Computed values

reaction MoO(PhMe)* → MoO* + PhMe* on Mo(110) | harmonic transition-state theory on optB88-vdW//rev-vdW-DF2 (remark: the same calculation in rev-vdW-DF2 missed its lab check on barriers; the saddle has no imaginary mode on a rigid slab) | log10 kf(200 °C) in s⁻¹: 4.0 | log10 kf(300 °C) in s⁻¹: 5.6 | log10 kf(400 °C) in s⁻¹: 6.7 | log10 of the reverse rate constant in s⁻¹ at 300 °C, per site at unit coverages: 7.4
the reaction HF* → F* + H* on Ru(0001) precovered with 3.9 CO per nm², 1.02 nm² cell | harmonic transition-state theory on rev-vdW-DF2 (remark: this method missed its lab check on clean surfaces' barriers) | log10 kf(200 °C) in s⁻¹: 8.6 | log10 kf(300 °C) in s⁻¹: 9.4 | log10 kf(400 °C) in s⁻¹: 10.0 | log10 of the reverse rate constant in s⁻¹ at 300 °C, per site at unit coverages: 3.7